[HSE06 hybrid DFT] monoclinic BaSn2O3 (C2/c): computed E_g = 1.74 eV
[GW (G₀W₀@HSE06)] Ca2MoO5 (I4mm): computed E_g = 5.29 eV
[r2SCAN+D3(BJ)] trigonal Ti3PtS8 (P-3m1): computed E_g = 0.28 eV
[DFT (PBEsol)] K2LiP (Cmcm): computed E_g = 0.96 eV